DFT results

compound  symmetry  system  experiment  method  remark  resistivity at 300 K [μΩ cm]
bcc W  -  ε_[111] = +1%, uniaxial  unstrained W (Im-3m): resistivity = 5.5 μΩ cm (bulk value)  r2SCAN  -  5.1
Sn5C  P3m1  -  -  PBEsol  -  121.4
Ca2Ga3Al  Cm  -  -  PBEsol  -  30.3
intermetallic La2GaSn  Amm2  -  -  PBEsol  -  88.2
intermetallic SrCaLa2Pt  P4/mmm  -  -  PBEsol  -  80.9
BaCa2Al  P4/mmm  on the lattice of BaCa2Mg  -  r2SCAN  -  51.1
intermetallic Ba2SrNa  Cmmm  using the Ba2SrCa cell parameters  -  PBEsol  -  69.0
intermetallic Pd2Au  C2/c  -  -  PBEsol  -  16.7
NiSb2 (nickel antimonide)  Pnnm  -  -  PBEsol  -  12.6
CoPtSi2  Pmn21  -  -  r2SCAN  -  23.2
face-centered cubic Ir  -  +0.8% biaxial strain parallel to (111)  unstrained Ir (cubic, Fm-3m): resistivity = 4.7 μΩ cm (273 K)  r2SCAN  -  5.0
HfZrCO  R3m  -  -  PBEsol  doubtful  35.2
K2TiRuO6 (potassium titanium ruthenium oxide)  Fm-3m  -  -  PBEsol  -  18.1
Y3Zn2Ga  P4/mmm  -  -  r2SCAN  -  45.9
intermetallic Y3Pd2Cu  P4/mmm  -  -  r2SCAN  -  19.0
TiRu4Zn2Ge (titanium ruthenium zinc germanide)  P4/mmm  -  -  r2SCAN  -  19.3